Q: What does r²SCAN give for Sc6AsP2Se3 (C2/m)?
A: The mean distance from As to its 6 nearest neighbours is 2.743 Å and the mean distance from P to its 6 nearest neighbours is 2.684 Å.

Q: What does r²SCAN give for Zr4Bi3AsSe4 (Cm)?
A: The mean distance from As to its 6 nearest neighbours is 2.883 Å and the mean distance from Bi to its 6 nearest neighbours is 3.010 Å.

Task: estimate the r²SCAN result for La6Sb2AsTe3 (C2/m).
Answer: mean distance from As to its 6 nearest neighbours 3.157 Å and mean distance from Sb to its 6 nearest neighbours 3.270 Å

Task: estimate the r²SCAN result for Nb2AsP (Pc).
Answer: mean distance from As to its 6 nearest neighbours 2.593 Å and mean distance from P to its 6 nearest neighbours 2.577 Å

Task: estimate the GGA-PBEsol result for Ca2Mn4N2AsP (Amm2) (remark: not the ground state).
Answer: mean distance from As to its 6 nearest neighbours 2.395 Å

Task: estimate the r²SCAN result for Y3Zr3Sb2As4 (P-1).
Answer: mean distance from As to its 6 nearest neighbours 2.840 Å

Q: What does r²SCAN give for Sc6As2PS3 (C2/m)?
A: The mean distance from As to its 6 nearest neighbours is 2.673 Å and the mean distance from P to its 6 nearest neighbours is 2.611 Å.

Task: estimate the r²SCAN result for Cd3HgSb4AsP3 (Cm).
Answer: mean distance from As to its 6 nearest neighbours 2.824 Å and mean distance from P to its 6 nearest neighbours 2.768 Å